Simulation summary

When interstitially dissolved B at the [001] symmetric tilt Σ5 (210) boundary in CsCl-type NiAl (most stable site, one solute atom per 0.73 nm²) is calculated with r2SCAN meta-GGA, the d_min(B-Ni) at the B solute is 2.06 Å, the d_min(B-Al) at the B solute is 2.16 Å, the Q_Bader(B solute) is -1.32 e and the Voronoi volume V_V of solute B is 8.0 Å3.